First-principles data

A sheet of U2O4BrCl was studied in TASK, where its electron affinity (EA) equals 5.75 eV.